{"compound": "HfCl4 adsorbed on α-cristobalite SiO2(101) with 4.9 Si-CH3 per nm²", "system": "coverage 0.61 per nm², intact", "method": "r²SCAN+rVV10", "net charge of the adsorbed species by Bader partitioning [e]": 0.00, "VL shift upon adsorption [eV]": 0.13}
{"compound": "clean MgO(100) with adsorbed SF6", "system": "adsorbed as the whole molecule, 0.71 per square nanometre", "method": "r²SCAN+rVV10", "net charge of the adsorbed species by Bader partitioning [e]": -0.05, "VL shift upon adsorption [eV]": -0.12}
{"compound": "AlH3I adsorbed on Cu(111)", "method": "rev-vdW-DF2", "remark": "a bond is so stretched that an adsorbate may be little more than its pieces; some starts fell apart, so it may be short-lived", "net charge of the adsorbed species by Bader analysis [e]": -0.04, "change in work function due to adsorption of one adsorbate per 0.9 nm² [eV]": -0.21, "highest-frequency harmonic mode of the adsorbate [cm⁻¹]": 1901}
{"compound": "fluorine adatom on fluorine-precovered iridium (111) (11.6 × 10¹⁴ preadsorbed atoms/cm²)", "system": "periodic surface cell of 1.03 square nanometres", "method": "rev-vdW-DF2", "net charge of the adsorbed species by Bader analysis [e]": -0.46, "adsorbate-induced work function change [eV]": 0.14, "highest-frequency harmonic mode of the adsorbate [cm⁻¹]": 561}
{"compound": "NO on rutile-phase SnO2(110) bearing 4.7 singly coordinated OH and 4.7 bridging OH per nm²", "system": "adsorbed as the whole molecule, 0.78 per square nanometre", "method": "r²SCAN+rVV10", "remark": "the gap nearly closes, so it's sensitive to the cell and method", "net charge of the adsorbed species by Bader partitioning [e]": 0.03, "VL shift upon adsorption [eV]": -0.14, "size of the Hirshfeld-partitioned spin moment on the adsorbed species [μ_B]": 0.91}
{"compound": "adsorbed cyclo-CCCHCH(O)CHCH on the (10-15) surface of ruthenium", "method": "rev-vdW-DF2", "net charge of the adsorbed species by Bader analysis [e]": -1.29, "change in work function due to adsorption of one adsorbate per 1.35 nm² [eV]": -0.22, "highest-frequency harmonic mode of the adsorbate [cm⁻¹]": 3052}
{"compound": "imidazole adsorbed on TiN(111), with a full layer of NH in the places of the next N", "system": "adsorbed as the whole molecule, 1.08 per square nanometre", "method": "r²SCAN+rVV10", "remark": "an idealized termination", "net charge of the adsorbed species by Bader partitioning [e]": -0.03, "work function shift upon adsorption [eV]": 1.33}
{"compound": "RuF3/RuAl(100) (Al-terminated, Al precoverage 9.3 nm⁻²)", "system": "periodic surface cell of 1.07 square nanometres", "method": "rev-vdW-DF2", "remark": "a bond is so stretched that an adsorbate may be little more than its pieces; an adsorbed state may be short-lived", "net charge of the adsorbed species by Bader analysis [e]": -3.84, "adsorbate-induced work function change [eV]": 0.42, "highest-frequency harmonic mode of the adsorbate [cm⁻¹]": 509}
{"compound": "SiH2(NEt2)2 adsorbed on bare Co(0001)", "system": "coverage 0.68 per nm², intact", "method": "r²SCAN+rVV10", "remark": "at best metastable, as a reacted form is lower in r2SCAN+rVV10", "net charge of the adsorbed species by Bader partitioning [e]": -0.07, "work function shift upon adsorption [eV]": -1.13, "size of the Hirshfeld-partitioned spin moment on the adsorbed species [μ_B]": 0.09}
{"compound": "RuCp2 adsorbed on bare bixbyite Y2O3(111)", "system": "adsorbed as the whole molecule, 0.52 per square nanometre", "method": "r²SCAN+rVV10", "net charge of the adsorbed species by Bader partitioning [e]": -0.01, "VL shift upon adsorption [eV]": -0.54}
{"compound": "CH3CHOH adsorbed on Mo(110)", "method": "rev-vdW-DF2", "net charge of the adsorbed species by Bader analysis [e]": -0.50, "change in work function due to adsorption of one adsorbate per 1.12 nm² [eV]": -0.56, "highest-frequency harmonic mode of the adsorbate [cm⁻¹]": 3543}
{"compound": "CCO on the (211) surface of rhodium", "method": "rev-vdW-DF2", "net charge of the adsorbed species by Bader analysis [e]": -0.56, "change in work function due to adsorption of one adsorbate per 1.07 nm² [eV]": 0.44, "highest-frequency harmonic mode of the adsorbate [cm⁻¹]": 1606}